Computed values

We ran r²SCAN on HSE06 geometries on a complex of a hafnium atom occupying an aluminum lattice site and an aluminum monovacancy in α-Al2O3 in #167 (charge -1, spin 1/2, about C1 symmetry, nucleus: Al with 6 O at 1.84 to 1.99 Å, 1.99 Å from the atom with the most spin) and found that its quadrupole coupling constant CQ(²⁷Al) is 4.26 MHz and its integrated spin magnetization in the atom's Voronoi volume is -0.006 electrons.

We ran DD-PBE0 on HSE06 geometries on a complex of a hafnium atom occupying an aluminum lattice site and the nitrogen self-interstitial in w-AlN (charge +1, spin 1/2, about C1 symmetry, nucleus: Al with 4 N at 1.86 to 1.89 Å, 5.21 Å from the atom with the most spin) and found that its quadrupole coupling constant CQ(²⁷Al) is 2.37 MHz and its integrated spin magnetization in the atom's Voronoi volume is 0.003 electrons.